HSE06 predicts that monoclinic InNa5Br6 in C2/m has a computed minimum direct energy gap of 3.88 eV and a bandgap calculated with spin–orbit coupling (SOC) of 3.86 eV.

HSE06 predicts that cubic TlNaFr2F6 in Fm-3m has a computed minimum direct energy gap of 5.51 eV, a bandgap calculated with spin–orbit coupling (SOC) of 5.01 eV and a computed minimum direct band gap with spin-orbit coupling of 5.01 eV.

HSE06 gives tetragonal RuOF in P4_2/m a computed minimum direct energy gap of 1.78 eV.

HSE06 predicts that orthorhombic SrGe6N8 in Imm2 has a computed minimum direct energy gap of 4.54 eV and a bandgap calculated with spin–orbit coupling (SOC) of 4.18 eV.

HSE06 predicts that triclinic PbSbF7 in P-1 has a computed minimum direct energy gap of 5.59 eV, a bandgap calculated with spin–orbit coupling (SOC) of 5.44 eV and a computed minimum direct band gap with spin-orbit coupling of 5.51 eV.

HSE06 predicts that rhombohedral Li2NaSbBr6 in R3 has a computed minimum direct energy gap of 3.86 eV, a bandgap calculated with spin–orbit coupling (SOC) of 3.53 eV and a computed minimum direct band gap with spin-orbit coupling of 3.55 eV.

HSE06 predicts that triclinic SeF in P1 has a computed minimum direct energy gap of 2.83 eV and a bandgap calculated with spin–orbit coupling (SOC) of 2.75 eV.

GW (G0W0@r²SCAN) predicts that α-LaS2 in P21/c has a computed minimum direct energy gap of 2.16 eV, a quasiparticle weight at the valence band maximum of 0.76, a spectral weight of the quasiparticle peak at the CBM of 0.80, a bandgap calculated with spin–orbit coupling (SOC) of 1.57 eV and a computed minimum direct band gap with spin-orbit coupling of 2.16 eV.